Computed values

crystal; system; functional; remark; ²H quadrupole coupling constant C_Q [MHz]; asymmetry parameter of the nuclear quadrupole interaction
InGaZnO4 (amorphous, low density, 5.53 g/cm³); "H atom (neighbours Ga at 1.64 Å (which has 3 O), Zn at 1.74 Å (4 O); nearest O at 2.54 and 2.68 Å) at an O vacancy holding two H (charge +2; as one H on metal and a hydroxyl; the missing O was bonded to 1 Ga and 2 Zn; nearest metals Ga at 2.1 Å, Zn at 2.2 Å, Zn at 2.5 Å, Zn at 3.3 Å and Ga at 3.9 Å)"; LAK on r2SCAN geometries; "such values missed their lab check, which had only other elements; a learned potential made the glass"; 0.079; 0.26
amorphous 1:2:1 indium-gallium-zinc oxide; "H atom (neighbours In at 1.79 Å (which has 5 O), Zn at 2.02 Å (4 O); nearest O at 2.32 and 2.55 Å) at an O vacancy holding two H (charge 0; as two H on metals; the missing O was bonded to 1 In, 2 Ga and 1 Zn; nearest metals Zn at 1.9 Å, Ga at 2.0 Å, In at 2.2 Å, Ga at 3.0 Å and Ga at 3.2 Å)"; LAK on r2SCAN geometries; "such values missed their lab check, which had only other elements; a learned potential made the glass; includes a lasting rearrangement of the glass"; 0.046; 0.27
amorphous 3:2:1 indium-gallium-zinc oxide; "H atom (neighbours In at 1.86 Å (which has 6 O), In at 1.92 Å (5 O); nearest O at 2.36 and 2.43 Å) at interstitial H (charge -1; as H on metal; nearest metals In at 1.9 Å, In at 1.9 Å, Zn at 2.7 Å, In at 3.2 Å and In at 3.3 Å)"; LAK on r2SCAN geometries; "such values missed their lab check, which had only other elements; a learned potential made the glass; usually not the lowest form at this charge"; 0.042; 0.82
amorphous In-Zn mixed oxide with a molar In-to-Zn ratio of 1:3; "H atom (neighbours Zn at 1.55 Å (which has 3 O), Zn at 1.74 Å (3 O); nearest O at 2.37 and 2.41 Å) at an O vacancy holding one H (charge -1; as H on metal; the missing O was bonded to 1 In and 3 Zn; nearest metals Zn at 1.5 Å, Zn at 2.0 Å, Zn at 2.1 Å, In at 2.1 Å and In at 3.5 Å)"; LAK on r2SCAN geometries; "such values missed their lab check, which had only other elements; a learned potential made the glass; it may ionize in a larger cell; metals trap two of the electrons, and in HSE06 such forms are almost never as stable as charge +1"; 0.068; 0.47
amorphous In-Ga-Zn oxide (In:Ga:Zn = 2:2:1); "H atom (neighbours In at 1.92 Å (which has 6 O), In at 1.98 Å (5 O); nearest O at 2.46 and 2.51 Å) at interstitial H (charge -1; as H on metal; nearest metals In at 1.9 Å, In at 2.0 Å, Ga at 2.8 Å, Ga at 3.0 Å and In at 3.3 Å)"; HSE06 on r2SCAN geometries; "such values missed their lab check, which had only other elements; a learned potential made the glass; usually not the lowest form at this charge"; -0.033; 0.83
amorphous 3:1:2 indium-gallium-zinc oxide; "H atom (neighbours Ga at 1.55 Å (which has 3 O), In at 2.35 Å (5 O); nearest O at 2.57 and 2.70 Å) at an O vacancy holding one H (charge -1; as H on metal; the missing O was bonded to 2 In and 1 Ga; nearest metals Ga at 1.8 Å, In at 2.2 Å, In at 2.4 Å, Ga at 3.4 Å and Zn at 3.5 Å)"; DFT (r2SCAN); "such values missed their lab check, which had only other elements; a learned potential made the glass; it may ionize in a larger cell; metals trap two of the electrons, and in HSE06 such forms are almost never as stable as charge +1"; 0.087; 0.07
amorphous 1:1:4 indium-gallium-zinc oxide; "H atom (of a hydroxyl; nearest O at 0.974 and 1.87 Å; its O has Zn at 2.01 Å (which has 4 O), In at 2.19 Å (6 O), Zn at 2.28 Å (5 O)) at an O vacancy holding two H (charge +2; as one H on metal and a hydroxyl; the missing O was bonded to 2 Ga and 1 Zn; nearest metals Ga at 1.8 Å, Zn at 1.9 Å, Ga at 2.0 Å, Ga at 3.2 Å and Ga at 3.4 Å)"; LAK on r2SCAN geometries; "such values missed their lab check, which had only other elements; a learned potential made the glass"; 0.260; 0.04
amorphous Ga-Zn mixed oxide with a molar Ga-to-Zn ratio of 1:2; "H atom (of a hydroxyl; nearest O at 0.972 and 2.23 Å; its O has Zn at 2.03 Å (which has 4 O), Zn at 2.12 Å (4 O), Zn at 2.13 Å (4 O)) at interstitial H (charge +1; as a hydroxyl; nearest metals Zn at 2.5 Å, Zn at 2.5 Å, Zn at 2.5 Å, Zn at 2.9 Å and Ga at 2.9 Å)"; DFT (r2SCAN); "such values missed their lab check, which had only other elements; a learned potential made the glass"; 0.281; 0.03
amorphous Ga-Zn mixed oxide with a molar Ga-to-Zn ratio of 2:1; "H atom (neighbours Ga at 1.56 Å (which has 3 O), Ga at 1.87 Å (4 O); nearest O at 2.43 and 2.45 Å) at an O vacancy holding two H (charge 0; as two H on metals; the missing O was bonded to 3 Ga; nearest metals Ga at 1.6 Å, Ga at 2.2 Å, Ga at 3.1 Å, Zn at 3.2 Å and Ga at 3.3 Å)"; DFT (r2SCAN); "such values missed their lab check, which had only other elements; a learned potential made the glass"; 0.092; 0.16
amorphous 2:1:1 indium-gallium-zinc oxide; "H atom (neighbours In at 1.74 Å (which has 4 O); nearest O at 2.37 and 2.73 Å) at interstitial H (charge -1; as H on metal; nearest metals In at 1.7 Å, Zn at 2.3 Å, Ga at 3.0 Å, In at 3.4 Å and In at 3.4 Å)"; DFT (r2SCAN); "such values missed their lab check, which had only other elements; a learned potential made the glass; usually not the lowest form at this charge"; 0.060; 0.10
amorphous In-Ga-Zn oxide (In:Ga:Zn = 2:1:2); "H atom (neighbours In at 1.87 Å (which has 4 O), In at 1.88 Å (5 O); nearest O at 2.47 and 2.68 Å; H at 2.08 Å) at an O vacancy holding two H (charge 0; as two H on metals; the missing O was bonded to 3 In and 1 Ga; nearest metals Ga at 1.9 Å, In at 2.3 Å, In at 2.6 Å, In at 2.6 Å and Ga at 3.3 Å)"; HSE06 on r2SCAN geometries; "such values missed their lab check, which had only other elements; a learned potential made the glass"; 0.077; 0.04
amorphous In-Ga mixed oxide with a molar In-to-Ga ratio of 3:1; "H atom (neighbours Ga at 1.65 Å (which has 3 O), In at 1.93 Å (4 O); nearest O at 2.46 and 2.48 Å) at an O vacancy holding one H (charge -1; as H on metal; the missing O was bonded to 2 In and 1 Ga; nearest metals In at 2.0 Å, In at 2.0 Å, In at 3.4 Å, In at 3.4 Å and In at 3.5 Å)"; DFT (r2SCAN); "such values missed their lab check, which had only other elements; a learned potential made the glass; metals trap two of the electrons, and in HSE06 such forms are almost never as stable as charge +1"; 0.080; 0.13
amorphous 3:1:1 indium-gallium-zinc oxide; "H atom (neighbours Zn at 1.69 Å (which has 3 O), In at 1.93 Å (5 O); nearest O at 2.77 and 2.81 Å) at an O vacancy holding two H (charge 0; as two H on metals; the missing O was bonded to 2 In and 2 Zn; nearest metals Zn at 1.9 Å, In at 2.2 Å, Zn at 2.5 Å, In at 2.5 Å and Zn at 3.0 Å)"; LAK on r2SCAN geometries; "such values missed their lab check, which had only other elements; a learned potential made the glass"; 0.064; 0.23